Calculated properties

| Compound | Symmetry | Theory | Result |
|---|---|---|---|
| IrSe2F | R3m | r2SCAN+rVV10 | distance between the nearest selenium and fluorine atoms 1.80 Å; distance between the nearest iridium and selenium atoms 2.40 Å |
| Mg3(TeO3)2Br2 | C2/m | r2SCAN+rVV10 | distance between the nearest tellurium and oxygen atoms 1.86 Å; distance between the nearest magnesium and oxygen atoms 1.99 Å; distance between the nearest magnesium and bromine atoms 2.67 Å |
| MgAg4Ga | P4/mmm | DFT-r2SCAN | distance between the nearest silver and gallium atoms 2.80 Å; distance between the nearest magnesium and silver atoms 2.86 Å |
| Cs2KCd2Cl7 | I4/mmm | r2SCAN+rVV10 | distance between the nearest cadmium and chlorine atoms 2.57 Å; distance between the nearest cesium and chlorine atoms 3.44 Å; distance between the nearest potassium and chlorine atoms 3.56 Å |
| Y5Si2As2 | Cmce | DFT-r2SCAN | shortest Si–Si bond length 2.67 Å; distance between the nearest yttrium and arsenic atoms 2.93 Å |
| C7H13NO2S2 | P21 | r2SCAN+rVV10 | distance between the nearest hydrogen and oxygen atoms 1.04 Å; distance between the nearest carbon and hydrogen atoms 1.08 Å; distance between the nearest carbon and oxygen atoms 1.22 Å; distance between the nearest carbon and nitrogen atoms 1.46 Å; distance between the nearest carbon and sulfur atoms 1.80 Å |
| AgC3O4N | Pbca | DFT-r2SCAN | distance between the nearest carbon and oxygen atoms 1.23 Å; distance between the nearest oxygen and nitrogen atoms 1.23 Å; distance between the nearest carbon and nitrogen atoms 1.41 Å; distance between the nearest silver and oxygen atoms 2.35 Å |
| Ba3Ag3InTe6 | Cmc21 | r2SCAN+rVV10 | distance between the nearest indium and tellurium atoms 2.78 Å; distance between the nearest silver and tellurium atoms 2.80 Å; shortest Ag–Ag bond length 2.88 Å; distance between the nearest barium and tellurium atoms 3.46 Å |